We ran DD-PBE0 on the F dopant at the O site of amorphous Ga-Zn-O with cation ratio Ga:Zn = 1:2 (average over sites) (remark: a learned potential made the glass; not checked against measurements) and found that its energy change on filling the oxygen vacancy from ½F2 (charge 0 before and +1 after, Fermi level at the conduction band edge, negative if favourable) is -3.71 eV and its energy change on filling the oxygen vacancy from ½F2 (charge +2 before and +1 after, Fermi level at the conduction band edge, negative if favourable) is -5.67 eV.